Within rev-vdW-DF2, CH$_{3}$ on C/Mo(110) at an C precoverage of 12.5 atoms/nm² (1.12 nm² cell) (remark: the surface itself rearranges; the layer rearranges into a lower form than its reference; an adsorbed state may be short-lived; may include a further rebuilding of the surface) is found to have a shortest C–Mo bond length between adsorbate and surface of 2.22 Å, a shortest H–Mo bond length between adsorbate and surface of 2.13 Å and a longest C-H bond length in the adsorbate of 1.14 Å.